Computed values

Formula, Symmetry, System, Method, Result
B1 CrN, -, -, DFT (r2SCAN), mean αL (1000 K) 7.9 ppm/K; mean αL (1300 K) 8.0 ppm/K
Na2Zn2O3, P21/c, electrons, HSE06 + spin-orbit coupling, Seebeck coefficient at 900 K and a carrier concentration of 1e+18 cm⁻³ -488 uV/K; Seebeck coefficient at 900 K and a carrier concentration of 1e+19 cm⁻³ -293 uV/K; Seebeck coefficient at 900 K and a carrier concentration of 1e+20 cm⁻³ -122 uV/K